DFT results

HSE06+MBD-FI (on r2SCAN+rVV10's structures) predicts that the barium chromium phosphide BaCrP in P4/nmm (scheme: MBD-FI, parts: layers) has a HSE06 exfoliation energy per unit area with many-body dispersion (MBD-FI) of 50.5 meV Å⁻². DFT (r2SCAN) gives V$_{N}^{×}$ in CoCuN$_{32}$Ni$_{14}$Th$_{16}$ in Cm a change in net magnetic moment per vacancy of -0.07 μB. r2SCAN+rVV10 gives Cu$_{9}$InMg$_{2}$Sn$_{4}$Te$_{16}$ in P$\bar{4}$ an atomic volume of 29.1 A^3/atom. r2SCAN+rVV10 predicts that Hf$_{2}$O$_{3}$S in P4/nmm has a bulk modulus B of 225 GPa. DFT (r2SCAN) predicts that TaW2Mo2 in R-3m has a bulk modulus B of 280 GPa. hybrid DFT (HSE06) gives Al3CaLuO7 in P-1 an enthalpy of formation of -3.22 eV/atom. QSGW with the vertex gives the cadmium aluminum oxide Cd$_{4}$Al$_{6}$O$_{13}$ in I$\bar{4}$3m a vertex-corrected QSGW band gap of 6.32 eV and a vertex-corrected QSGW direct band gap of 6.45 eV. DFT (r2SCAN) predicts that CsIr3O6 in Cmcm has a surface energy weighted by Wulff facet area fractions of 0.57 J/m^2, a percentage area of the main crystallographic form in the equilibrium habit of 59 %, a Wulff shape flatness of 3.16, an elongation of the Wulff shape of 1.02, an equilibrium morphology sphericity of 0.75 and a nanoparticle formation energy (size 5 nm) of -0.857 eV/atom.